First-principles data

MgCp2 adsorbed on bare Si0.5Ge0.5(100), with buckled dimers (p(2×2)), coverage 0.82 × 10¹⁴ cm⁻², molecular state / r2SCAN+rVV10 (remark: partly dissociated, with a bond stretched by over 18%; one random arrangement of the alloy) / shortest Mg-Ge bond length between adsorbate and surface 2.69 Å / shortest C-Si bond length between adsorbate and surface 2.05 Å / largest Mg-C bond length change upon adsorption 1.031 Å / largest C-C bond length change upon adsorption -0.053 Å / largest C-H bond length change upon adsorption 0.014 Å